First-principles data

O vacancy with extra F near the As-terminated GaAs(001)/Al2O3 interface, 1.8 Å into the amorphous Al2O3 from interface 1, the upper As-terminated (001) face of GaAs against Al2O3 | HISS (remark: one site in one model; includes a wider rearrangement of the stack; its depth differs with its charge; the same calculation in HSE06 missed its lab check) | Et − Ev (+1/-1), GaAs: 0.67 eV